[the study of a defect (r2SCAN, against HSE06's band edges)] Be₂Sn₂AsP₃ in C2, substitutional N impurity at the P site: defect formation energy (DFE) with E_F at the center of the band gap, under defect-favoring growth conditions = 2.52 eV, formation energy of the defect on its preferred site (Fermi level at midgap, most favourable chemical potentials) = 2.52 eV
[the study of a defect (r2SCAN, against HSE06's band edges)] SiB₃ in Imma, F interstitial: defect formation energy (DFE) with E_F at the center of the band gap, under defect-favoring growth conditions = 2.04 eV, interstitial formation energy at mid-gap (elemental reference) = -2.14 eV
[the study of a defect (r2SCAN, against HSE06's band edges)] GeSiS₄ in I4̄, substitutional Sb impurity at the Si site: defect formation energy (DFE) with E_F at the center of the band gap, under defect-favoring growth conditions = 1.16 eV
[the study of a defect (r2SCAN, against HSE06's band edges)] Cu₂SiTe₂Se in Cmc2₁, N interstitial: defect formation energy (DFE) with E_F at the center of the band gap, under defect-favoring growth conditions = 2.67 eV, interstitial formation energy at mid-gap (elemental reference) = 0.65 eV
[the study of a defect (r2SCAN+rVV10, against HSE06's band edges)] TeSe in P1, Ga interstitial: defect formation energy (DFE) with E_F at the center of the band gap, under defect-favoring growth conditions = 2.37 eV, interstitial formation energy at mid-gap (elemental reference) = 0.61 eV
[the study of a defect (r2SCAN, against HSE06's band edges)] SnS2 in Fd-3m, Y on Sn's site: defect formation energy (DFE) with E_F at the center of the band gap, under defect-favoring growth conditions = 1.30 eV
[the study of a defect (r2SCAN, against HSE06's band edges)] ZrSiO4 in I41/amd, interstitial H: defect formation energy (DFE) with E_F at the center of the band gap, under defect-favoring growth conditions = 1.34 eV
[the study of a defect (r2SCAN+rVV10, against HSE06's band edges)] 2H-WS₂, substitutional Br impurity at the S site: defect formation energy (DFE) with E_F at the center of the band gap, under defect-favoring growth conditions = 1.65 eV
[the study of a defect (r2SCAN, against HSE06's band edges)] α-NaFeO2-type SrHfN₂ in R3̄m, N vacancy: defect formation energy (DFE) with E_F at the center of the band gap, under defect-favoring growth conditions = -0.95 eV
[the study of a defect (r2SCAN+rVV10, against HSE06's band edges)] Sb₁₆Se₂₁S₃ in P1̄, substitutional As impurity at the S site: defect formation energy (DFE) with E_F at the center of the band gap, under defect-favoring growth conditions = 0.46 eV
[the study of a defect (r2SCAN, against HSE06's band edges)] Cu₂HgSiTeS₃ in Cm, Zn interstitial: defect formation energy (DFE) with E_F at the center of the band gap, under defect-favoring growth conditions = 1.94 eV, interstitial formation energy at mid-gap (elemental reference) = 0.84 eV
[the study of a defect (r2SCAN, against HSE06's band edges)] MgHgSi2As4 in I-4, Sb on Si's site: defect formation energy (DFE) with E_F at the center of the band gap, under defect-favoring growth conditions = 0.76 eV, formation energy of the defect on its preferred site (Fermi level at midgap, most favourable chemical potentials) = 0.76 eV
[the study of a defect (r2SCAN+rVV10, against HSE06's band edges)] Bi₄Te₃Se₃ in R3m, Ca interstitial: defect formation energy (DFE) with E_F at the center of the band gap, under defect-favoring growth conditions = 0.65 eV, interstitial formation energy at mid-gap (elemental reference) = -3.29 eV
[the study of a defect (r2SCAN, against HSE06's band edges)] YBiO₃ in R3c, Mg interstitial: defect formation energy (DFE) with E_F at the center of the band gap, under defect-favoring growth conditions = 3.00 eV, interstitial formation energy at mid-gap (elemental reference) = -0.74 eV
[the study of a defect (r2SCAN, against HSE06's band edges)] Sn₃GeO₅ in P2₁, substitutional Co impurity at the Ge site: defect formation energy (DFE) with E_F at the center of the band gap, under defect-favoring growth conditions = 0.90 eV
[the study of a defect (r2SCAN, against HSE06's band edges)] YAM (Y₄Al₂O₉), substitutional Be impurity at the Al site: defect formation energy (DFE) with E_F at the center of the band gap, under defect-favoring growth conditions = 0.17 eV